Simulation summary

rhombohedral alite (C3S) was studied in TASK, where its theoretical offset of the lowest direct gap above the band gap from the TASK meta-GGA equals 0.00 eV.
Within r2SCAN, Ga2AsSe (101) [P4/mmm] is found to have a WF of 4.60 eV.
Within r²SCAN+rVV10, DyPoBr [Pmmn] is found to have a volumetric mass density of 6.96 g/cm3.
The (10-1) facet of wollastonite-1A (monocalcium silicate) was studied in r2SCAN, where its surface energy per unit area equals 0.89 J/m^2.
Within HSE06, ordered Hf0.5Zr0.5O2 [P21/c] is found to have a theoretical min. direct gap of 5.39 eV and a theoretical fundamental gap including spin–orbit effects of 5.38 eV.
Within r2SCAN, Gd3ScMo6O24 [P1] (remark: the magnetic order is undecided) is found to have a net spin moment of 0.62 μB/atom.
TiVCu2 [P4/nmm] was studied in r2SCAN, where its bulk modulus B equals 156 GPa.
Within r2SCAN, AgZn2GaSe4 [I-42m] is found to have an E_form of -0.69 eV/atom.